WC run on Hf3Pd5 in P4/mmm, (110) surface, 9.6 Å film finished: calculated E_gap = 0.00 eV
DFT (PBEsol) run on tetragonal NbRu2Pt in P4/mmm, No. 123, neutral Pt_{Nb} center, supercell size: 32 atoms, reference: pure elements finished: defect formation enthalpy ΔHf = 2.44 eV